Calculated properties

formula & space group & case & theory & nearest H–Zr separation [angstrom] & nearest H–N separation [angstrom] & separation of the hydrogen atom from the closest ideal H-neighboring nitrogen lattice site [angstrom] \\
\hline
ZrN & Fm-3m, #225 & H interstitial defect, most favorable position, H surrounded by 4 Zr and 4 N atoms & DFT (r2SCAN) & 1.96 & 2.12 & 1.99 \\